DFT results

LAK on r2SCAN geometries predicts that an O atom (of a hydroxyl; neighbours Zn at 2.01 Å (which has 4 O), Zn at 2.09 Å (5 O), In at 2.21 Å (6 O); H at 0.974 Å; 0.97 Å from the defect) at interstitial H (charge +1; as a hydroxyl; nearest metals Zn at 2.3 Å, Zn at 2.5 Å, Zn at 2.5 Å, In at 2.6 Å and Ga at 2.7 Å) in amorphous indium gallium zinc oxide with an atomic ratio of In:Ga:Zn = 1:1:4 (remark: such values missed their lab check; a learned potential made the glass) has a ¹⁷O quadrupole coupling constant (C_Q) of -5.04 MHz and an asymmetry parameter η of the electric field gradient tensor of 0.40.
r2SCAN+rVV10 predicts that one Xe atom in amorphous SiO2 with one OH group to six Si (modelled as Si36O75H6) (at one cell's lowest site, centred 3.43 Å from the nearest atom of the undisturbed glass, closest contact Xe to O 3.50 Å) (remark: not checked against measurements; the glass is a bond-switching model) has a solution energy (relative to the free gas, negative if bound) of -0.43 eV and an E_sol(with ZPE) − E_sol(without ZPE) of 0.01 eV.
r2SCAN+rVV10 gives zinc-blende-type Ga₀.₇₅Sc₀.₂₅N alloyed with Gd at a cation fraction of 8.33% (no applied stress, one SQS realization with cell contents Ga₃₂Sc₁₂Gd₄N₄₈) a Ga effective coordination number of 4.0, an average length of bonds to Ga of 1.967 Å, a Sc effective coordination number of 4.0, an average length of bonds to Sc of 2.075 Å, a Gd effective coordination number of 4.0 and an average length of bonds to Gd of 2.237 Å.
HSE06 (partly with r2SCAN force constants) + T-matrix and Boltzmann transport predicts that Nb_Hf in m-hafnia (defect charge +1, conc. 1E20 cm-3, w/o free-carrier scattering, directional avg.) (remark: the same calculation in r2SCAN missed its lab check on dopants that give free carriers; the host's anharmonic force constants fit less well than usual) has a LTC at room temperature with the defect modelled solely by its mass difference ΔM of 12.6 W/mK.